| Compound | Symmetry | Method | Result |
|---|---|---|---|
| C2Hf3N6Zr5 | Pm | PET-OMAD-S (machine-learned potential) | cell volume per atom 11.9 Å^3/atom |
| Cd4Se2TeS | Pm | PBE | density ρ 5.254 g/cm³; mean NN distance 2.653 angstrom; average bond length from Te to its 4 closest atoms 2.808 angstrom; average bond length from S to its 4 closest atoms 2.612 angstrom |